crystal & space group & case & theory & calculated energy gap [eV] \\
\hline
Cs2NaInBi2 & Ibam & - & PBE & 0.20 \\
LiEuF3 & P63/m & - & r2SCAN & 2.07 \\
KRu(CO3)2 & R-3 & - & r2SCAN & 0.71 \\
Y2Co2Ga & Immm & NSP calculation & r2SCAN & 0.00 \\